Within PBEsol on HSE06 geometries, Ptᵢ in β-N₄Si₃ (charge +1, spin 1/2, about Ci symmetry, nucleus: Pt with 6 N at 2.40 to 2.67 Å, part of the defect and with the most spin) (remark: transition-metal guests' couplings missed their lab check; much of the isotropic part may be the PAW potential's error; the orbital term is left out, and may be large) is found to have an isotropic hfcc for ¹⁹⁵Pt of -1644 MHz. Within r2SCAN on HSE06 geometries, a nearest-neighbor C_{Si}–Pt_{Si} pair in diamond cubic Si [Fd-3m] (charge -1, spin 1/2, about Cs symmetry, nucleus: Pt with 1 C at 2.19 Å and 3 Si at 2.34 to 2.40 Å, part of the defect and with the most spin) (remark: transition-metal guests' couplings missed their lab check; much of the isotropic part may be the PAW potential's error; the orbital term is left out, and may be large; in a test radical the isotropic part was over 25% off the all-electron value) is found to have an isotropic hfcc for ¹⁹⁵Pt of -316 MHz.